Calculations on AlAs (F-43m) with S on 3.12% of the As sites (6.8×10²⁰ cm⁻³) (periodic array of neutral dopants, at the undoped r2SCAN lattice, no spin-orbit coupling) with TASK on r²SCAN geometries (remark: not checked against measurements) yield an energy of the lowest split conduction-band-edge level in the doped crystal relative to the undoped edge of -0.128 eV, a spectral weight of the lowest level of the split conduction band edge of 32 %, a doping-induced shift of the second-lowest level of the split conduction band edge of -0.064 eV and a spectral weight carried by the second-lowest level arising from the conduction-band-edge splitting of 66 %.
Calculations on F-43m GaP containing 3.9×10²⁰ cm⁻³ of Sn_Ga defects (1.56% of Ga sites) (non-SOC calculation, ordered array of neutral impurities, host at its undoped r2SCAN lattice constants) with TASK on r²SCAN geometries (remark: not checked against measurements; its carriers are neither clearly free nor bound; the conduction band edge is ill-defined) yield an energy of the lowest split conduction-band-edge level in the doped crystal relative to the undoped edge of -0.075 eV, a spectral weight of the lowest level of the split conduction band edge of 81 %, a doping-induced shift of the second-lowest level of the split conduction band edge of 0.083 eV, a spectral weight carried by the second-lowest level arising from the conduction-band-edge splitting of 10 %, a doping-induced shift of the third-lowest CBM sublevel of 0.222 eV and a w3 of the split conduction band minimum of 8 %.
With TASK on r²SCAN geometries, we obtain for Ge (Fd-3m) with Be on 3.12% of the Ge sites (1.4×10²¹ cm⁻³) (periodic array of neutral dopants, at the undoped r2SCAN lattice, no spin-orbit coupling, conduction band edge taken at L) (remark: not checked against measurements) an energy of the lowest split conduction-band-edge level in the doped crystal relative to the undoped edge of 0.124 eV, a spectral weight of the lowest level of the split conduction band edge of 74 %, a doping-induced shift of the second-lowest level of the split conduction band edge of 0.507 eV and a spectral weight carried by the second-lowest level arising from the conduction-band-edge splitting of 20 %.
With r²SCAN on r²SCAN+rVV10 geometries, we obtain for I-doped 2H-MoS2 (P63/mmc) with 1% of S sites substituted (3.7×10²⁰ cm⁻³) (neutral dopants periodically arranged in the layered bulk, cell fixed to the undoped r2SCAN+rVV10 one, spin-orbit interaction omitted) (remark: not checked against measurements; its carriers are neither clearly free nor bound; the conduction band edge is ill-defined) a doping-induced shift of the lowest majority-spin CBM sublevel of -0.169 eV, a spectral weight of the lowest sublevel of the split conduction band edge (majority spin) of 37 %, a doping-induced conduction band edge shift ΔEc for the second split level from the bottom (majority spin) of 0.002 eV, a majority-spin spectral weight of the second-lowest level of the split bottom of the conduction band of 32 %, a shift on doping of the third-lowest level of the split conduction band edge (majority spin) of 0.045 eV and a spectral weight of the third-lowest CBM-derived level (majority spin) of 20 %.
With TASK on r²SCAN+rVV10 geometries, we obtain for 2H-WSe2 (P63/mmc) with S on 6.25% of the Se sites (2.0×10²¹ cm⁻³) (bulk layered crystal, periodic array of neutral dopants, at the undoped r2SCAN+rVV10 lattice, no spin-orbit coupling) (remark: not checked against measurements; the conduction band edge is ill-defined) an energy of the lowest split conduction-band-edge level in the doped crystal relative to the undoped edge of -0.018 eV, a spectral weight of the lowest level of the split conduction band edge of 37 %, a doping-induced shift of the second-lowest level of the split conduction band edge of 0.031 eV, a spectral weight carried by the second-lowest level arising from the conduction-band-edge splitting of 50 %, a doping-induced shift of the third-lowest CBM sublevel of 0.086 eV and a w3 of the split conduction band minimum of 12 %.
With LAK on r²SCAN geometries, we obtain for 4H-SiC:O (P63mc, [O] = 1.3×10²¹ cm⁻³, 2.78% of Si sites) (q = 0 dopants repeated periodically, hexagonal site bonded to 4 C, r2SCAN lattice constants of the undoped host, Cₛ site symmetry, spin-orbit omitted) (remark: not checked against measurements; another form is close in energy, and other methods may prefer it) a doping-induced shift of the lowest majority-spin CBM sublevel of 0.093 eV, a spectral weight of the lowest sublevel of the split conduction band edge (majority spin) of 64 %, a doping-induced conduction band edge shift ΔEc for the second split level from the bottom (majority spin) of 0.286 eV, a majority-spin spectral weight of the second-lowest level of the split bottom of the conduction band of 22 %, a shift on doping of the third-lowest level of the split conduction band edge (majority spin) of 0.576 eV and a spectral weight of the third-lowest CBM-derived level (majority spin) of 9 %.
Calculations on Zn2SnO4 (P4122) with Ge replacing 12.5% of the Zn atoms, i.e. 3.1×10²¹ Ge atoms per cm³ (ordered neutral dopants, site CN = 4 (O neighbors), undoped-host lattice (r2SCAN), site sym. 2, w/o SOC) with LAK on r²SCAN geometries (remark: not checked against measurements; another form is close in energy, and other methods may prefer it; the conduction band edge is ill-defined) yield an energy of the lowest split conduction-band-edge level in the doped crystal relative to the undoped edge of -1.298 eV, a spectral weight of the lowest level of the split conduction band edge of 57 %, a doping-induced shift of the second-lowest level of the split conduction band edge of 1.061 eV and a spectral weight carried by the second-lowest level arising from the conduction-band-edge splitting of 39 %.
Calculations on γ-InSe in space group R3m with Sn on 2% of its In sites, N(Sn) = 3.4×10²⁰ cm⁻³ (bulk layered crystal, periodic array of neutral dopants, site beside 3 Se and 1 In (in its layer's upper half, along z), at the undoped r2SCAN+rVV10 lattice, site symmetry m, no spin-orbit coupling) with LAK on r²SCAN+rVV10 geometries (remark: not checked against measurements; another form is close in energy, and other methods may prefer it; the conduction band edge is ill-defined) yield a doping-induced shift of the lowest majority-spin CBM sublevel of -0.494 eV, a spectral weight of the lowest sublevel of the split conduction band edge (majority spin) of 24 %, a doping-induced conduction band edge shift ΔEc for the second split level from the bottom (majority spin) of 0.092 eV and a majority-spin spectral weight of the second-lowest level of the split bottom of the conduction band of 75 %.
Calculations on 2H-MoSe2 (P63/mmc) doped on the Se site to I/(I + Se) = 6.25% (2.0×10²¹ cm⁻³) (neutral dopants periodically arranged in the layered bulk, cell fixed to the undoped r2SCAN+rVV10 one, spin-orbit interaction omitted) with HSE06 on r²SCAN+rVV10 geometries (remark: not checked against measurements; its carriers are neither clearly free nor bound; the conduction band edge is ill-defined) yield a doping-induced shift of the lowest majority-spin CBM sublevel of -0.790 eV, a spectral weight of the lowest sublevel of the split conduction band edge (majority spin) of 21 %, a doping-induced conduction band edge shift ΔEc for the second split level from the bottom (majority spin) of -0.272 eV, a majority-spin spectral weight of the second-lowest level of the split bottom of the conduction band of 31 %, a shift on doping of the third-lowest level of the split conduction band edge (majority spin) of -0.074 eV and a spectral weight of the third-lowest CBM-derived level (majority spin) of 24 %.
With HSE06 on r²SCAN geometries, we obtain for AlN (P63mc) at a doping level of 3.0×10²¹ cm⁻³ (6.25% substitution of Al by Sn) (non-SOC calculation, ordered array of neutral impurities, host at its undoped r2SCAN lattice constants) (remark: not checked against measurements; the conduction band edge is ill-defined) a doping-induced shift of the lowest majority-spin CBM sublevel of -2.238 eV, a spectral weight of the lowest sublevel of the split conduction band edge (majority spin) of 40 %, a doping-induced conduction band edge shift ΔEc for the second split level from the bottom (majority spin) of 0.305 eV and a majority-spin spectral weight of the second-lowest level of the split bottom of the conduction band of 47 %.
Calculations on F-43m ZnSe containing 6.9×10²⁰ cm⁻³ of In_Zn defects (3.12% of Zn sites) (non-SOC calculation, ordered array of neutral impurities, host at its undoped r2SCAN lattice constants) with TASK on r²SCAN geometries (remark: not checked against measurements; its carriers are neither clearly free nor bound; the conduction band edge is ill-defined) yield a doping-induced shift of the lowest majority-spin CBM sublevel of -0.546 eV, a spectral weight of the lowest sublevel of the split conduction band edge (majority spin) of 44 %, a doping-induced conduction band edge shift ΔEc for the second split level from the bottom (majority spin) of 0.219 eV and a majority-spin spectral weight of the second-lowest level of the split bottom of the conduction band of 54 %.
Calculations on α-Ga2O3:W (R-3c) with 1.56% of Ga replaced by W (6.5 × 10^20 cm^-3) (non-SOC calculation, ordered array of neutral impurities, host at its undoped r2SCAN lattice constants) with r2SCAN (remark: not checked against measurements; the conduction band edge is ill-defined) yield a doping-induced shift of the lowest majority-spin CBM sublevel of 0.018 eV, a spectral weight of the lowest sublevel of the split conduction band edge (majority spin) of 77 %, a doping-induced conduction band edge shift ΔEc for the second split level from the bottom (majority spin) of 0.070 eV and a majority-spin spectral weight of the second-lowest level of the split bottom of the conduction band of 22 %.
Calculations on rutile GeO2 (P42/mnm) with Ta on 4.17% of the Ge sites (1.5×10²¹ cm⁻³) (periodic array of neutral dopants, at the undoped r2SCAN lattice, no spin-orbit coupling) with LAK on r²SCAN geometries (remark: not checked against measurements; the conduction band edge is ill-defined) yield a doping-induced shift of the lowest majority-spin CBM sublevel of 0.131 eV, a spectral weight of the lowest sublevel of the split conduction band edge (majority spin) of 53 %, a doping-induced conduction band edge shift ΔEc for the second split level from the bottom (majority spin) of 0.251 eV and a majority-spin spectral weight of the second-lowest level of the split bottom of the conduction band of 42 %.
With r2SCAN, we obtain for V-substituted SiGe (F-43m, Si-site dopant fraction 6.25%, dopant concentration 1.5×10²¹ cm⁻³) (periodically doped ordered alloy, neutral impurities, r2SCAN cell parameters from before doping, excluding SOC) (remark: not checked against measurements) a doping-induced shift of the lowest majority-spin CBM sublevel of 0.073 eV, a spectral weight of the lowest sublevel of the split conduction band edge (majority spin) of 62 %, a doping-induced conduction band edge shift ΔEc for the second split level from the bottom (majority spin) of 0.567 eV and a majority-spin spectral weight of the second-lowest level of the split bottom of the conduction band of 24 %.
With HSE06 on r²SCAN geometries, we obtain for the P-4m2 phase of GaAlAs2 with cadmium substituted for 6.25% of its gallium atoms (6.8×10²⁰ dopants per cm³) (periodically doped ordered alloy, neutral impurities, r2SCAN cell parameters from before doping, excluding SOC) (remark: not checked against measurements) an energy of the lowest split conduction-band-edge level in the doped crystal relative to the undoped edge of 0.035 eV, a spectral weight of the lowest level of the split conduction band edge of 71 %, a doping-induced shift of the second-lowest level of the split conduction band edge of 0.248 eV, a spectral weight carried by the second-lowest level arising from the conduction-band-edge splitting of 16 %, a doping-induced shift of the third-lowest CBM sublevel of 0.522 eV and a w3 of the split conduction band minimum of 8 %.
Calculations on 4H-SiC (P63mc) with Ti on 2.78% of the C sites (1.3×10²¹ cm⁻³) (periodic array of neutral dopants, site beside 4 Si (quasi-cubic), at the undoped r2SCAN lattice, site symmetry m, no spin-orbit coupling) with TASK on r²SCAN geometries (remark: not checked against measurements; the conduction band edge is ill-defined) yield an energy of the lowest split conduction-band-edge level in the doped crystal relative to the undoped edge of -1.074 eV, a spectral weight of the lowest level of the split conduction band edge of 11 %, a doping-induced shift of the second-lowest level of the split conduction band edge of -0.060 eV, a spectral weight carried by the second-lowest level arising from the conduction-band-edge splitting of 41 %, a doping-induced shift of the third-lowest CBM sublevel of 0.568 eV and a w3 of the split conduction band minimum of 27 %.
With HSE06 on r²SCAN geometries, we obtain for the P-4m2 phase of GaAlAs2 with tellurium substituted for 3.12% of its arsenic atoms (6.8×10²⁰ dopants per cm³) (periodically doped ordered alloy, neutral impurities, r2SCAN cell parameters from before doping, excluding SOC) (remark: not checked against measurements) an energy of the lowest split conduction-band-edge level in the doped crystal relative to the undoped edge of -0.063 eV, a spectral weight of the lowest level of the split conduction band edge of 86 %, a doping-induced shift of the second-lowest level of the split conduction band edge of -0.001 eV and a spectral weight carried by the second-lowest level arising from the conduction-band-edge splitting of 13 %.
With TASK on r²SCAN geometries, we obtain for GaSb (F-43m) with a substitutional sulfur concentration of 1.1×10²¹ cm⁻³ (6.25% of the antimony sublattice) (ordered neutral dopants, r2SCAN+rVV10 lattice parameters of the pristine host, spin-orbit coupling neglected) (remark: not checked against measurements) an energy of the lowest split conduction-band-edge level in the doped crystal relative to the undoped edge of -0.474 eV, a spectral weight of the lowest level of the split conduction band edge of 82 %, a doping-induced shift of the second-lowest level of the split conduction band edge of 1.041 eV and a spectral weight carried by the second-lowest level arising from the conduction-band-edge splitting of 13 %.
With r2SCAN, we obtain for cubic SrTiO3 (Pm-3m) with Ge on 6.25% of the Ti sites (1.0×10²¹ cm⁻³) (periodic array of neutral dopants, at the undoped r2SCAN lattice, no spin-orbit coupling) (remark: not checked against measurements) an energy of the lowest split conduction-band-edge level in the doped crystal relative to the undoped edge of 0.044 eV, a spectral weight of the lowest level of the split conduction band edge of 82 %, a doping-induced shift of the second-lowest level of the split conduction band edge of 0.265 eV and a spectral weight carried by the second-lowest level arising from the conduction-band-edge splitting of 12 %.
With r2SCAN, we obtain for MgZnO2 (Pmc21) with W on 6.25% of the Zn sites (1.3×10²¹ cm⁻³) (ordered alloy, periodic array of neutral dopants, at the undoped r2SCAN lattice, site symmetry 1, no spin-orbit coupling) (remark: not checked against measurements; another form is close in energy, and other methods may prefer it; the conduction band edge is ill-defined) a dopant-induced shift of the lowest split conduction-band-edge level in the minority spin channel of -0.800 eV, a share of the minority-spin CBM spectral weight carried by the lowest split level of 45 %, an energy shift on doping of the second-lowest component of the split conduction band minimum in the minority-spin channel of 0.549 eV and a share of the conduction-band-edge spectral weight in its second-lowest split component (minority spin) of 48 %.
Calculations on GaAlAs2 (P-4m2) with C on 3.12% of the As sites (6.8×10²⁰ cm⁻³) (ordered alloy, periodic array of neutral dopants, at the undoped r2SCAN lattice, no spin-orbit coupling) with HSE06 on r²SCAN geometries (remark: not checked against measurements) yield an energy of the lowest split conduction-band-edge level in the doped crystal relative to the undoped edge of -0.138 eV, a spectral weight of the lowest level of the split conduction band edge of 24 %, a doping-induced shift of the second-lowest level of the split conduction band edge of 0.064 eV and a spectral weight carried by the second-lowest level arising from the conduction-band-edge splitting of 74 %.
Calculations on R3m-phase InGaZnO4 doped on the In site at As/(As + In) = 11.1 at.% (1.4×10²¹ As atoms/cm³) (periodically doped crystal, Ga and Zn segregated by layer, neutral dopants in a Cs configuration, cell held at the pristine r2SCAN size and shape, no spin-orbit interaction) with TASK on r²SCAN geometries (remark: not checked against measurements; another form is close in energy, and other methods may prefer it; the conduction band edge is ill-defined) yield an energy of the lowest split conduction-band-edge level in the doped crystal relative to the undoped edge of -1.940 eV, a spectral weight of the lowest level of the split conduction band edge of 17 %, a doping-induced shift of the second-lowest level of the split conduction band edge of 0.325 eV and a spectral weight carried by the second-lowest level arising from the conduction-band-edge splitting of 80 %.
Calculations on O-doped 2H-MoSe2 (P63/mmc) with 2.08% of Se sites substituted (6.7×10²⁰ cm⁻³) (neutral dopants periodically arranged in the layered bulk, cell fixed to the undoped r2SCAN+rVV10 one, spin-orbit interaction omitted) with TASK on r²SCAN+rVV10 geometries (remark: not checked against measurements) yield an energy of the lowest split conduction-band-edge level in the doped crystal relative to the undoped edge of 0.031 eV, a spectral weight of the lowest level of the split conduction band edge of 81 %, a doping-induced shift of the second-lowest level of the split conduction band edge of 0.130 eV and a spectral weight carried by the second-lowest level arising from the conduction-band-edge splitting of 9 %.